Relaxed structures from a DFT study of the reaction B(C2H5)2* → BH(C2H5)* + C2H4(g) (β-hydride elimination; the group's β H atom goes to the B atom that bore the alkyl) at the two atoms of one dimer (Ge-B(C2H5)2 and Ge-H) on otherwise H-covered Ge(001)-2×1

They can include metastable forms and reference structures, such as a clean host or a free molecule. Learned potentials proposed many of the starting structures, and made any amorphous part.

A slab (BC4Ge112H57), relaxed in r2SCAN+rVV10 with the first 64 atoms held:
174
Lattice="16.001 0 0 0 16.001 0 0 0 27.5" pbc="T T F"
H 2 0.829 6
H 6 0.829 6
H 10.001 0.829 6
H 14.001 0.829 6
H 2 3.171 6
H 6 3.171 6
H 10.001 3.171 6
H 14.001 3.171 6
H 2 4.829 6
H 6 4.829 6
H 10.001 4.829 6
H 14.001 4.829 6
H 2 7.171 6
H 6 7.171 6
H 10.001 7.171 6
H 14.001 7.171 6
H 2 8.83 6
H 6 8.83 6
H 10.001 8.83 6
H 14.001 8.83 6
H 2 11.172 6
H 6 11.172 6
H 10.001 11.172 6
H 14.001 11.172 6
H 2 12.83 6
H 6 12.83 6
H 10.001 12.83 6
H 14.001 12.83 6
H 2 15.172 6
H 6 15.172 6
H 10.001 15.172 6
H 14.001 15.172 6
Ge 2 2 7
Ge 6 2 7
Ge 10.001 2 7
Ge 14.001 2 7
Ge 2 6 7
Ge 6 6 7
Ge 10.001 6 7
Ge 14.001 6 7
Ge 2 10.001 7
Ge 6 10.001 7
Ge 10.001 10.001 7
Ge 14.001 10.001 7
Ge 2 14.001 7
Ge 6 14.001 7
Ge 10.001 14.001 7
Ge 14.001 14.001 7
Ge 0 2 8.414
Ge 4 2 8.414
Ge 8.001 2 8.414
Ge 12.001 2 8.414
Ge 0 6 8.414
Ge 4 6 8.414
Ge 8.001 6 8.414
Ge 12.001 6 8.414
Ge 0 10.001 8.414
Ge 4 10.001 8.414
Ge 8.001 10.001 8.414
Ge 12.001 10.001 8.414
Ge 0 14.001 8.414
Ge 4 14.001 8.414
Ge 8.001 14.001 8.414
Ge 12.001 14.001 8.414
Ge 4.029 0 9.819
Ge 7.969 0 9.82
Ge 12.038 0 9.817
Ge 15.971 0 9.822
Ge 4.03 4.001 9.822
Ge 7.969 4.001 9.822
Ge 12.031 4.001 9.823
Ge 15.967 4.001 9.824
Ge 4.032 8.001 9.824
Ge 7.968 8.001 9.824
Ge 12.029 8 9.824
Ge 15.968 8.001 9.825
Ge 4.032 11.999 9.823
Ge 7.97 12.001 9.822
Ge 12.033 12 9.822
Ge 15.969 12 9.824
Ge 2.001 -0.001 11.15
Ge 10.007 0.002 11.136
Ge 1.999 4 11.149
Ge 10 4.005 11.149
Ge 2 8 11.15
Ge 10.002 11.999 11.148
Ge 9.997 8.001 11.154
Ge 2.001 11.999 11.151
Ge 5.997 -0.001 11.312
Ge 14.003 0.001 11.319
Ge 5.999 4.002 11.318
Ge 13.997 4.004 11.325
Ge 6 8 11.324
Ge 13.997 8 11.324
Ge 6.001 11.996 11.321
Ge 14 11.998 11.323
Ge 2.001 2 12.512
Ge 10.007 1.998 12.499
Ge 1.997 6 12.513
Ge 9.992 6.002 12.519
Ge 2.002 9.999 12.516
Ge 9.997 10.001 12.517
Ge 2.002 13.999 12.513
Ge 10.009 14.007 12.497
Ge 5.997 1.998 12.771
Ge 14.001 2.001 12.783
Ge 6.006 5.999 12.784
Ge 13.99 6.004 12.793
Ge 6.009 9.999 12.79
Ge 13.995 9.998 12.79
Ge 5.998 14.002 12.772
Ge 14.003 14.002 12.781
Ge 8.119 1.993 14.045
Ge 8.122 14.01 14.042
Ge 0.119 2 14.072
Ge 3.885 1.999 14.069
Ge 11.881 2 14.069
Ge 0.115 5.999 14.074
Ge 3.884 5.998 14.067
Ge 8.116 6.021 14.083
Ge 11.865 6.007 14.086
Ge 0.118 10 14.075
Ge 3.888 9.998 14.075
Ge 8.126 9.983 14.087
Ge 11.872 9.998 14.082
Ge 0.12 14 14.072
Ge 3.886 13.999 14.071
Ge 11.884 14.005 14.066
Ge 0.755 -0.001 15.332
Ge 3.25 -0.001 15.33
Ge 8.749 0 15.316
Ge 11.243 0.001 15.327
Ge 0.754 3.999 15.334
Ge 3.25 4 15.33
Ge 8.738 3.987 15.307
Ge 11.233 3.996 15.331
Ge 0.754 7.999 15.334
Ge 3.249 7.996 15.332
Ge 0.755 12.001 15.334
Ge 3.251 11.999 15.335
Ge 8.749 12.021 15.306
Ge 11.242 12.009 15.327
Ge 8.689 7.996 15.425
Ge 11.204 8.006 15.35
H 8.199 3.916 16.745
H 6.309 10.099 16.719
H 8.212 12.103 16.745
H 0.22 -0.001 16.775
H 3.787 0 16.773
H 11.776 0.001 16.771
H 0.221 3.997 16.777
H 3.789 4.002 16.772
H 11.759 3.99 16.778
H 0.22 7.998 16.778
H 3.784 7.986 16.776
H 11.771 8.006 16.784
H 0.22 12.002 16.777
H 3.786 12.001 16.778
H 11.769 12.015 16.773
H 8.203 15.999 16.755
H 7.08 5.962 17.35
B 7.954 8.027 17.365
C 6.451 9.957 17.794
H 8.61 10.123 17.818
H 9.549 5.874 17.886
C 7.514 6.692 18.038
H 5.661 9.289 18.144
C 7.855 9.39 18.115
H 6.308 10.927 18.273
C 8.802 6.094 18.654
H 6.79 6.869 18.842
H 8.582 5.16 19.174
H 7.934 9.251 19.199
H 9.259 6.779 19.371

A slab (BC2Ge112H53), relaxed in r2SCAN+rVV10 with the first 64 atoms held:
168
Lattice="16.001 0 0 0 16.001 0 0 0 27.5" pbc="T T F"
H 2 0.829 6
H 6 0.829 6
H 10.001 0.829 6
H 14.001 0.829 6
H 2 3.171 6
H 6 3.171 6
H 10.001 3.171 6
H 14.001 3.171 6
H 2 4.829 6
H 6 4.829 6
H 10.001 4.829 6
H 14.001 4.829 6
H 2 7.171 6
H 6 7.171 6
H 10.001 7.171 6
H 14.001 7.171 6
H 2 8.83 6
H 6 8.83 6
H 10.001 8.83 6
H 14.001 8.83 6
H 2 11.172 6
H 6 11.172 6
H 10.001 11.172 6
H 14.001 11.172 6
H 2 12.83 6
H 6 12.83 6
H 10.001 12.83 6
H 14.001 12.83 6
H 2 15.172 6
H 6 15.172 6
H 10.001 15.172 6
H 14.001 15.172 6
Ge 2 2 7
Ge 6 2 7
Ge 10.001 2 7
Ge 14.001 2 7
Ge 2 6 7
Ge 6 6 7
Ge 10.001 6 7
Ge 14.001 6 7
Ge 2 10.001 7
Ge 6 10.001 7
Ge 10.001 10.001 7
Ge 14.001 10.001 7
Ge 2 14.001 7
Ge 6 14.001 7
Ge 10.001 14.001 7
Ge 14.001 14.001 7
Ge 0 2 8.414
Ge 4 2 8.414
Ge 8.001 2 8.414
Ge 12.001 2 8.414
Ge 0 6 8.414
Ge 4 6 8.414
Ge 8.001 6 8.414
Ge 12.001 6 8.414
Ge 0 10.001 8.414
Ge 4 10.001 8.414
Ge 8.001 10.001 8.414
Ge 12.001 10.001 8.414
Ge 0 14.001 8.414
Ge 4 14.001 8.414
Ge 8.001 14.001 8.414
Ge 12.001 14.001 8.414
Ge 4.031 0 9.822
Ge 7.969 0 9.822
Ge 12.033 0 9.821
Ge 15.97 0 9.822
Ge 4.032 4.001 9.823
Ge 7.969 4.001 9.823
Ge 12.03 4 9.822
Ge 15.969 4.001 9.823
Ge 4.032 8 9.823
Ge 7.968 8 9.823
Ge 12.031 8 9.822
Ge 15.969 8.001 9.823
Ge 4.034 12 9.823
Ge 7.969 12.001 9.822
Ge 12.032 12.001 9.821
Ge 15.97 12.001 9.821
Ge 2.001 0.001 11.149
Ge 10.002 -0.001 11.145
Ge 2 4.002 11.149
Ge 2 8.001 11.149
Ge 2.001 12.003 11.147
Ge 10 12.002 11.148
Ge 10 4.003 11.15
Ge 10 7.998 11.15
Ge 6 0 11.319
Ge 14.002 0 11.319
Ge 6 4.002 11.323
Ge 13.999 4.001 11.32
Ge 6 7.998 11.323
Ge 13.999 8.001 11.319
Ge 6.003 11.997 11.324
Ge 14 12.003 11.318
Ge 2.001 2.002 12.512
Ge 10.003 1.998 12.506
Ge 1.998 6.002 12.513
Ge 9.995 6.001 12.517
Ge 1.999 10.003 12.51
Ge 10.007 9.999 12.508
Ge 2.001 14.002 12.512
Ge 10.002 14.002 12.509
Ge 6.001 1.999 12.781
Ge 14.001 2 12.78
Ge 6.003 6.001 12.791
Ge 13.994 6.001 12.782
Ge 6.007 9.995 12.788
Ge 13.998 10.003 12.777
Ge 6.002 14.001 12.781
Ge 14 14.002 12.781
Ge 0.118 2.001 14.07
Ge 3.883 2.002 14.071
Ge 8.121 1.994 14.064
Ge 11.884 1.998 14.067
Ge 0.112 6 14.068
Ge 3.879 6.003 14.076
Ge 8.12 6.012 14.086
Ge 11.877 6.005 14.075
Ge 0.114 10.006 14.065
Ge 3.882 10.003 14.07
Ge 8.132 9.979 14.074
Ge 11.882 10.003 14.071
Ge 0.118 14.003 14.07
Ge 3.883 14.002 14.071
Ge 8.12 13.996 14.067
Ge 11.882 14 14.071
Ge 0.752 0.001 15.331
Ge 3.248 0.001 15.331
Ge 11.248 0 15.33
Ge 0.75 4.001 15.332
Ge 3.246 4.001 15.334
Ge 8.756 3.992 15.321
Ge 11.25 3.998 15.326
Ge 0.737 8.004 15.324
Ge 3.229 8.007 15.328
Ge 11.236 8.007 15.333
Ge 0.751 12.002 15.33
Ge 3.246 12.002 15.331
Ge 8.749 11.995 15.326
Ge 11.245 12.001 15.332
Ge 8.753 15.997 15.328
Ge 8.733 7.98 15.408
H 6.037 6.469 16.374
H 0.217 0 16.773
H 3.783 0.001 16.774
H 8.216 -0.001 16.77
H 11.784 0.001 16.772
H 0.214 4 16.774
H 3.781 3.999 16.777
H 8.24 3.959 16.769
H 11.782 3.995 16.771
H 0.207 8.005 16.769
H 3.74 8.026 16.779
H 11.8 8.01 16.766
H 0.216 12 16.773
H 3.78 12.002 16.775
H 8.212 12.019 16.768
H 11.781 12.001 16.774
B 8.004 8.414 17.271
C 6.191 6.473 17.457
H 6.884 5.662 17.688
H 5.999 8.613 17.746
H 8.579 9.326 17.798
H 5.233 6.235 17.924
C 6.742 7.812 17.935
H 6.846 7.829 19.026
